Calculated properties

| crystal | case | method | remark | ¹⁷O C_Q [MHz] |
|---|---|---|---|---|
| a-InGaZnO4 (low density, 4.75 g/cc) | O atom (bonded to 2 In and 1 Ga; 3.57 Å from the defect) at interstitial H (charge -1; as H on metal; nearest metals In at 1.7 Å, Ga at 2.8 Å, Ga at 3.5 Å and Zn at 3.7 Å) | LAK on r2SCAN geometries | such values missed their lab check; a learned potential made the glass; usually not the lowest form at this charge | 4.40 |